Calculated properties

1. MgPd5 in Cmmm, No. 65, under 3 GPa: DFT-r2SCAN calculated band-gap energy 0.00 eV
2. ZrVPb in I4/mmm, No. 139, in the ZrVSb lattice: PET-MAD-S 1.6 (machine-learned potential) (remark: without LO-TO splitting) highest-frequency Γ mode without LO–TO splitting 277 cm-1
3. Ga2Al2N3As in Cmm2, No. 35: DFT-PBEsol volume 13.4 Å³ per atom
4. Ti2ZrNi in P4/mmm, on the lattice of Ti2NbNi: DFT-PBEsol bulk resistivity × MFP, basal plane 8.161 10⁻¹⁶ Ω m², product of resistivity and electron mean free path along the c direction 18.85 10⁻¹⁶ Ω m²
5. PdAuNiSn2 in P3m1, No. 156, -0.5% (10-10) biaxial strain: DFT-PBEsol (remark: without LO-TO splitting) highest-frequency Γ mode without LO–TO splitting 212 cm-1
6. KMgAsCl6 in P312, No. 149: DFT-PBEsol bulk modulus 18 GPa
7. lead bromochloride (PbBrCl) in P2_1/m, No. 11: r²SCAN+rVV10 volume 30.7 Å³ per atom
8. Sn3S2I2 in C2/m: DFT-r2SCAN volume 34.7 Å³ per atom
9. K3NaSiCN4 in Cm: DFT-r2SCAN highest phonon frequency at q = 0 for the cell used in the calculation 1971 cm-1
10. Zr3TiFe2Al6 in R3m, No. 160: DFT-PBEsol formation energy from the elements -0.44 eV atom⁻¹
11. RuAsO4 in I41md: DFT-PBEsol a 6.361 Å, unit-cell edge length c 6.039 Å, mass per unit volume 6.524 g/cm³, nearest-neighbor distance averaged over all atoms 1.914 Å
12. spinel zinc gallate, uniaxial strain ε = -0.5% along [111]: DFT-PBEsol E_strained − E_unstrained 0.224 meV atom⁻¹, uniaxial tensile stress (negative in compression) -1.385 GPa
13. MgHgO2 in R-3m: LAK volume 13.8 Å³ per atom
14. InGa2AlAs4 in Pmm2, +1.6% biaxial strain in the (001) plane: PET-OMAD-S (machine-learned potential) lowest zone-center optical phonon frequency (negative if imaginary) 50.84 cm-1
15. CsRb2KH4 in P4/mmm: DFT-r2SCAN (remark: doubtful: the cell and its end members may not have kept one structure) Rb3KH4–Cs3KH4 mixing energy (Pm-3m endmembers as reference) 8.778 meV atom⁻¹
16. Zn6Te5S in Cm, No. 8, -1% (001) biaxial strain: rVV10 lowest zone-center optical phonon frequency (negative if imaginary) 26.78 cm-1
17. Na2Li2SrP2 in R-3m, No. 166: MACE-MPA-0 (machine-learned potential) formation energy from the elements -0.68 eV atom⁻¹
18. Na3NbS2Se2 in Fmm2, No. 42: r²SCANh volume 24.5 Å³ per atom
19. CsRb2InBr2Cl2 in P2/m, No. 10: DFT-HSE06 CBM effective mass 0.71 m₀
20. barium fluorosilicate (BaSiF6) in Fm-3m, No. 225, +4.5% equibiaxial strain in (001), other strain components zero: DFT-r2SCAN (remark: without LO-TO splitting) highest-frequency Γ mode without LO–TO splitting 690 cm-1
21. IrGa2 in Immm, No. 71: DFT-HSE06 lowest zone-center optical phonon frequency (negative if imaginary) 108.6 cm-1
22. ZrNiCuSi2 in I-4m2, No. 119, uniaxial strain ε = +2.4% along [100]: HISS volume 13.9 Å³ per atom
23. CdHg2MgTe4 in I-4, No. 82: MACE-MPA-0 (machine-learned potential) lowest zone-center optical phonon frequency (negative if imaginary) 25.56 cm-1
24. Ce2AuZnSi2 in P-6m2, No. 187: DFT-HSE06 (remark: doubtful) volume 22.5 Å³ per atom